Computed values

Hf5ZrN6 [C2/m, no. 12] / DFT (PBEsol) / volume: 11 Å³ per atom
CoNi [P4/mmm] / MEAM (force field) / volume: 11 Å³ per atom
Hf3ZrO8 [P21, no. 4] / DFT (PBEsol) / volume: 11 Å³ per atom
ZnSnN2 [R3m, no. 160] / PET-OMat-S (machine-learned potential) / volume: 14 Å³ per atom